binary-encounter-Bethe (BEB) theory on Hartree-Fock orbitals with an ωB97M-V threshold gives gaseous TiCl3(OtBu) (name: (tert-butoxo)trichlorotitanium) (remark: not checked against measurements; Hartree-Fock's electronic state may differ from DFT's) an electron-impact ionization rate coefficient (Maxwellian electrons, kT = 2 eV) of 3.2e-16 m³/s, an electron-impact ionization rate coefficient (Maxwellian electrons, kT = 3 eV) of 3.3e-15 m³/s, an electron-impact ionization rate coefficient (Maxwellian electrons, kT = 5 eV) of 2.5e-14 m³/s and an electron-impact ionization rate coefficient (Maxwellian electrons, kT = 10 eV) of 1.5e-13 m³/s.

HSE06 predicts that a regular Al-O bond near the interface of amorphous HfO2 on amorphous Al2O3 (0.3 Å into the amorphous Al2O3 from interface 2, total charge 0, reaction: Al-O + H2O → Al-OH + H-O) (remark: one path at one site in one model; not checked against measurements) has a forward barrier of 0.82 eV, a reverse barrier of 0.08 eV and a reaction energy (final less initial state) of 0.75 eV.